trigonal TaTi₂SiC₄ (P3m1); DFT-PBEsol; lowest zone-center optical phonon frequency (negative if imaginary) 74.86 cm^-1
Ru5GeSi4 (P4/mmm); PET-OMAD-S (machine-learned potential); lowest zone-center optical phonon frequency (negative if imaginary) 61.17 cm^-1
monoclinic MgSn₅Te₆ (C2/m); PET-OMAD-S (machine-learned potential); lowest zone-center optical phonon frequency (negative if imaginary) 44.23 cm^-1
TaIrZn2 (F-43m); DFT-PBEsol; lowest zone-center optical phonon frequency (negative if imaginary) 128.8 cm^-1